compound  system  functional  shortest bond from adsorbate Ta to surface Ru [Å]
Ta(NtBu)(NEt2)3 adsorbed on bare Ru(0001)  coverage 0.63 per nm², intact  rev-vdW-DF2  2.51